Q: What does r2SCAN give for Hf₂Zr₂Ti₃ (space group C2/m, #12)?
A: The unscreened Drude plasma energy is 3.03 eV, the unscreened plasma energy (minimum over polarisation directions) is 2.43 eV, the lowest plasmon energy ħω_pl is 16.61 eV, the plasmonic quality factor −ε_1/ε_2 at 633 nm is 0.19, the solar absorptance of an opaque sample is 38 % and the luminous transmittance T_lum for a 10 nm thin film is 20 %.

Q: What does r2SCAN give for Ca₆Cu₃Ge₅ (space group Cm, #8)?
A: The mean atomic volume is 22.0 Å³ per atom.

Q: What does r2SCAN give for AgHfGeO₅ (space group C2/c, #15)?
A: The mean atomic volume is 13.0 Å³ per atom.

Task: estimate the r2SCAN result for Zr2Ir3In2 (space group R-3m).
Answer: G-modulus 55.2 GPa, modulus of elasticity in tension 149 GPa, Poisson's ratio (μ) 0.35, density ρ 12.3 g/cm^3, modulus of hydrostatic compression 162 GPa and universal anisotropy factor A_U 0.55

Task: estimate the r2SCAN+rVV10 result for ordered YTe₀.₈S₀.₂ (space group I4/mmm, #139).
Answer: shortest Y–S distance 2.62 angstrom and shortest Y–Te distance 3.01 angstrom

Task: estimate the r2SCAN shifted to the HSE06 gap result for Gd₂SeCl₄ (space group C2/c, #15).
Answer: refractive index n (λ → ∞) 2.03, high-frequency relative permittivity 4.12, 589 nm refractive index 2.08, Δn (long-wavelength limit) 0.073, optical birefringence at 589 nm 0.085 and V_d 27

Q: What does r2SCAN give for Mg2AuSn (space group P4/mmm)?
A: The unscreened Drude plasma energy is 9.15 eV, the unscreened plasma energy (minimum over polarisation directions) is 8.05 eV, the lowest plasmon energy ħω_pl is 12.18 eV, the plasmonic quality factor −ε_1/ε_2 at 633 nm is 2.2, the solar absorptance of an opaque sample is 15 % and the luminous transmittance T_lum for a 10 nm thin film is 30 %.

Q: What does r2SCAN give for Co2AsP (space group P21/m) (remark: metallic, and in good metals electrons carry most of the heat)?
A: The B/G is 1.80, the longitudinal wave velocity is 6.38 km s⁻¹, the shear wave velocity is 3.60 km s⁻¹, the Debye sound velocity v_D is 4.01 km s⁻¹, the Debye temp. is 517 K and the theoretical minimum κ_L is 1.4 W/m-K.